## GeS, neutral vacant sulfur site (Va_S) in a sheet, Ge-rich environment, 32 atoms per supercell
SCAN results
remark: doubtful: it includes the strain energy of another functional's geometry
formation energy: 1.92 eV

## GaAlSb2 (P3m1), neutral He interstitial, 36-atom cell, from the pure elements
PET-MAD-S 1.6 (machine-learned potential) results
formation energy: 0.45 eV

## cubic NaCu2 (#227), neutral vacant copper site (Va_Cu), Cu-rich environment, 48 atoms per supercell
DFT-PBEsol results
formation energy: 0.82 eV

## wurtzite AlN (#186), neutral vacant nitrogen site (Va_N), +2.4% biaxial (0001) strain, 48-atom supercell, N-rich conditions
DFT-PBEsol results
formation energy: 6.04 eV

## trigonal Cu2GaAlO4 (#164), neutral vacant gallium site (Va_Ga), 32-atom simulation cell, with respect to the elemental phases
MACE-MPA-0 (machine-learned potential) results
formation energy: 6.06 eV

## cubic CuGaAl (#216), neutral copper on the gallium site (Cu_Ga), 24-atom simulation cell, with respect to the elemental phases
DFT-PBEsol results
formation energy: 0.54 eV

## SnGe9 (Cm), neutral Ge vacancy (site 5 of 9), 30-atom cell, Sn-rich
DFT-PBEsol results
formation energy: 2.30 eV

## cubic CdO (#216), neutral vacant oxygen site (Va_O), O-rich environment, 32 atoms per supercell
DFT-r2SCAN results
formation energy: 2.60 eV